compound; space group; case; theory; remark; WF [eV]
B20 PtAl; P213, No. 198; (0 0 1) facet, 4.9 Å film; DFT (PBE); -; 4.70
Ru2ZnGe; P4/mmm; (110) surface, 8.4 Å film; DFT (PBEsol); -; 4.80
ordered Hf0.5Ti0.5SeTe; Pm, No. 6; 2D slab, 2 layers; r²SCAN+D3(BJ); doubtful; 5.03
SrCu2Sb2; P4/nmm, No. 129; (1 0 0) facet, 11.3 Å film; DFT (r2SCAN); -; 3.95